First-principles data

[PET-MAD-S 1.6 (machine-learned potential)] SiGe in C2/c: relative energy E_rel (reference: Pmma ordering) = -2.676 meV per atom
[PBE+U] tetragonal lithium silver manganese oxide (Li2AgMnO3) in P4_2/mnm: unit cell dimension a = 8.514 Å, c-axis lattice parameter = 4.384 Å
[PBEsol] cubic PbZr3O4F6 in Fm-3m, at a pressure of 12 GPa: minimum optical phonon frequency ω_min at the Γ point (imaginary modes negative) = 70.54 cm^-1
[PBE] Rb3CrF6 in I4/mmm: total magnetic moment per atom = 0.30 μB/atom